Calculated properties

## Ho1 Mn2 Si2 in I4/mmm
r²SCAN results
heat of formation: -0.64 eV atom⁻¹

## CsCl-type RhZn
r²SCAN results
phonon-limited resistivity at 300 K along the most conductive direction (r2SCAN): 4.70 μΩ·cm

## Al2 Mo1 O6 in P4₂/mnm
HSE06 results
calculated electronic band gap: 2.21 eV

## Ti1 W5 in Cmmm, (010) facet
r²SCAN results
surface energy: 3.22 J/m^2